Crystal; Space group; System; Method; Remark; Average volume per atom [Å3/atom]
Mg₂PbGeAs₄; #82; -; WC; -; 27.3
Ag₃Al; #44; -; SOGGA; -; 16.0
Ba4AsSbBr2; P2/m; -; B1WC; -; 39.0
BeCuGaTe₃; #8; -; DFT (PBEsol); -; 25.1
Al₄C₂SSe; #82; -; DFT (r2SCAN); -; 15.8
LiLaSe₂; #166; -; PBEsol+D3; -; 24.4
3R-MoSSe; #160; pressurized to 6 GPa; GFN1-xTB (tight binding); doubtful: it relaxed to a cell whose proportions differ from the given one's by over 8%; 17.2
Ti₂SiGeTe₂; #115; -; DFT (PBEsol); -; 18.7